Calculated properties

DFT (r2SCAN) predicts that HgPbSSe in P2/m, #10 has a lattice constant a of 7.165 Å, a lattice constant b of 4.155 Å, a lattice constant c of 7.168 Å, a density of 8.556 g/cm³, a mean distance to the nearest neighbour of 2.899 Å and a β of the conventional cell of 109.3 °. DFT (r2SCAN) predicts that CoIr4 in R-3m, #166 has a lattice constant a of 2.701 Å, a lattice constant c of 32.62 Å, a density of 20.02 g/cm³ and a mean distance to the nearest neighbour of 2.635 Å. DFT-PBEsol predicts that Co2Si2U in Fmmm, #69 (+3% biaxial strain in the (001) plane) has a lattice constant a of 5.581 Å, a lattice constant b of 5.586 Å, a lattice constant c of 9.164 Å, a density of 9.580 g/cm³, a mean distance to the nearest neighbour of 2.419 Å and a shortest distance from Si to its first shell of neighbours of 2.266 Å. r2SCAN+D3(BJ) predicts that Mo2Re2S5TeSe2 in Pm (+1.5% uniaxial strain along [100]) has a lattice constant a of 5.671 Å, a lattice constant b of 3.206 Å, a lattice constant c of 12.85 Å, a density of 7.181 g/cm³, a mean distance to the nearest neighbour of 2.425 Å and a shortest distance from Mo to its first shell of neighbours of 2.384 Å.